With hybrid DFT (HSE06), we obtain for Br2 H2 I1 Rb1 (Cm, #8) a calculated band gap of 5.5 eV.
With DFT (r2SCAN), we obtain for montroydite (HgO) a static dielectric constant of 10. Experiment gives HgO (Pnma) a static permittivity of 12.6 (298 K, red form, at 100 kHz).